Formula & System & Theory & Remark & Result \\
\hline
(101)-oriented α-cristobalite SiO$_2$ with surface concentrations of 2.4 × 10¹⁴ OSi(CH3)3/cm² and 2.4 × 10¹⁴ OH/cm² & C atom (in a molecule with no bond to the surface; bonded to 3 H and C; one of 6 alike) of intact adsorbed W(NtBu)2(NMe2)2, at a coverage of 0.61/nm² & r2SCAN on r2SCAN+rVV10 geometries & one of several forms of this termination & ground-state QTAIM charge of C 0.01 e; Bader charge of C with the core hole (hole charge included) -1.08 e; adsorbate's uptake of Bader electrons in response to core ionisation (overstates the charge transfer) 0.04; spread of initial-state C 1s binding-energy shifts over like sites (maximum minus minimum) 0.25 eV \\
pristine monoclinic HfO$_2$($\bar{1}$11) & C atom (bonded to 2 H, O and C; one of 4 alike) of intact adsorbed Si(OEt)4, at a coverage of 0.76/nm² & r2SCAN on r2SCAN+rVV10 geometries & - & ground-state QTAIM charge of C 0.47 e; Bader charge of C with the core hole (hole charge included) -0.59 e; adsorbate's uptake of Bader electrons in response to core ionisation (overstates the charge transfer) 0.15; spread of initial-state C 1s binding-energy shifts over like sites (maximum minus minimum) 0.16 eV \\
clean Cu$_2$O(111) surface & C atom (in C6H16NSi; bonded to 3 H and C; one of 4 alike) of reacted SiH3(NiPr2) (split into C6H16NSi (on Cu and O) and H (on Cu)), at a coverage of 0.81/nm² & r2SCAN on r2SCAN+rVV10 geometries & another termination may be more stable; the surface is metastable, as it has a lower form; includes a rearrangement of the slab; other products may be lower & ground-state QTAIM charge of C 0.03 e; Bader charge of C with the core hole (hole charge included) -1.11 e; adsorbate's uptake of Bader electrons in response to core ionisation (overstates the charge transfer) 0.15; spread of initial-state C 1s binding-energy shifts over like sites (maximum minus minimum) 0.13 eV \\
amorphous Al$_2$O$_3$ bearing 7.2 OH groups per square nanometer & C atom (in C2H6In; bonded to 3 H and In; C-In 2.15 Å) of the adsorbed product of the step O-H* + InMe3 → O-InMe2* + CH4, at a coverage of 0.90/nm² & r2SCAN on r2SCAN+rVV10 geometries & one small patch, and a learned potential made the glass; the surface is metastable, as it has a lower form; the product may have lower forms & ground-state QTAIM charge of C -0.38 e; Bader charge of C with the core hole (hole charge included) -1.23 e; adsorbate's uptake of Bader electrons in response to core ionisation (overstates the charge transfer) 0.15 \\
hydroxylated monoclinic ZrO2(-111), with 4.5 bridging OH per nm² & C atom (bonded to 3 H and N; C-N 1.42 Å) of intact adsorbed Ta(NMe2)5, coverage 0.75 per nm² & r2SCAN on r2SCAN+rVV10 geometries & at best metastable, as a reacted form is lower; a bond of the surface opens & ground-state QTAIM charge of C 0.38 e; Bader charge of C with the core hole (hole charge included) -0.73 e; adsorbate's uptake of Bader electrons in response to core ionisation (overstates the charge transfer) 0.10 \\
bare (110)-oriented tantalum surface & C atom (in C6H18N3Si; bonded to 3 H and N; 5.1 Å above the adsorbate-free surface's top heavy atom; one of 5 alike) of reacted SiH(NMe2)3 (split into C6H18N3Si (on Ta) and H (on Ta)), at a coverage of 0.81/nm² & r2SCAN on r2SCAN+rVV10 geometries & other products may be lower & ground-state QTAIM charge of C 0.38 e; spread of initial-state C 1s binding-energy shifts over like sites (maximum minus minimum) 0.17 eV \\